1. TaMo<sub>3</sub>S<sub>7</sub>Te (space group P3m1, trigonal), As replacing S (site 1 of 7), sublattice concentration 1/28: HSE12s DOS near E<sub>F</sub> (about ±0.4 eV) 0.179 states/eV per atom
2. InFeB<sub>2</sub>O<sub>6</sub> (space group R-3, rhombohedral), Hg replacing In, sublattice concentration 1/7: hybrid DFT (HSE06) (remark: not the ground state) total spin moment m<sub>s</sub> of the cell 34 Bohr magnetons, max. atomic spin moment m<sub>s</sub> 4.250 Bohr magnetons